Crystal  Symmetry  Theory  Result
NbS  Cm  r²SCAN  orbital-resolved DOS at E_F for Nb 4d (eV⁻¹ per Nb atom) 0.31; orbital-resolved DOS at E_F for S 3p (eV⁻¹ per S atom) 0.025
orthorhombic Ba1 Cu2 Ga3  Cmcm  r²SCAN  G 48.2 GPa; Young's modulus of elasticity 119 GPa; ν 0.24; density 7.03 g cm⁻³; bulk modulus of elasticity 75.0 GPa; universal anisotropy index A^U 0.08